DFT results

1. LiHgAs [P63mc]: r2SCAN magnetic moment 0.00 Bohr magnetons per atom